DFT results

| compound | space group | system | functional | remark | E_surf [J/m^2] |
|---|---|---|---|---|---|
| Bi3SrBa2Cs3 | #38 | (120) slab | r2SCAN+rVV10 | may be polar | 0.44 |
| TiSc3Mg2S8 | #166 | (10-11) slab | r2SCAN meta-GGA | - | 0.84 |
| double perovskite CuBiCs2Cl6 | - | (210) slab | r2SCAN meta-GGA | perhaps lowered by a distortion | 0.20 |
| Cu4MgY | #186 | (11-22) slab | r2SCAN meta-GGA | - | 1.44 |
| AgMoAsS | #186 | (0001) slab | r2SCAN meta-GGA | may be polar | 0.81 |
| RuSr2O5 | #62 | (100) slab | r2SCAN meta-GGA | - | 0.69 |
| W3PtCaO12 | #148 | (01-15) slab | r2SCAN meta-GGA | perhaps lowered by a distortion | 0.60 |
| RhCoSi | #62 | (112) slab | r2SCAN meta-GGA | - | 2.06 |
| ThCo3 | Cmcm | (100) surface | r2SCAN meta-GGA | - | 1.46 |
| InHg6AgSi4O4F24 | #1 | (120) slab | r2SCAN meta-GGA | may be polar | 0.42 |
| TiRbTe2 | #166 | (10-11) slab | r2SCAN+rVV10 | - | 0.35 |
| Li3Mg2Ni2RuO8 | Cmm2 | (100) surface | r2SCAN+U | - | 1.81 |
| La2MgGeO6 | R-3 | (01-15) surface | r2SCAN meta-GGA | - | 1.43 |
| GaMn2SrAsO3 | #107 | (213) slab | r2SCAN meta-GGA | - | 0.91 |
| Sc3N | #182 | (11-21) slab | r2SCAN meta-GGA | - | 1.35 |
| wurtsalt ZnZrN2 | P3m1 | (01-13) surface | r2SCAN meta-GGA | may be polar | 1.64 |